DFT results

Within r2SCAN+rVV10, Hf7Rh8Hg3Cd2 [P4/mmm] is found to have a cell volume per atom of 18.2 Å³ per atom.
BiICl2 [C2] was studied in vdW-DF3-opt2, where its cell volume per atom equals 35.9 Å³ per atom.
VPbO<sub>3</sub>Cl [Pca2<sub>1</sub>] was studied in r2SCAN+rVV10, where its cell volume per atom equals 15.1 Å³ per atom.
Sn<sub>4</sub>Pb<sub>5</sub>Te<sub>10</sub> [P4/m] was studied in r2SCAN, where its cell volume per atom equals 34.1 Å³ per atom.
Within r2SCAN+U, PbV2O7 [R-3] is found to have a cell volume per atom of 17.6 Å³ per atom.
Ba3PdO [R-3c] was studied in r2SCAN+rVV10, where its cell volume per atom equals 29.3 Å³ per atom.
thallium nitrite [Amm2] was studied in r2SCAN+rVV10, where its cell volume per atom equals 16.1 Å³ per atom.
FeCo2Ni3P3 [Amm2] was studied in r2SCAN, where its cell volume per atom equals 10.7 Å³ per atom.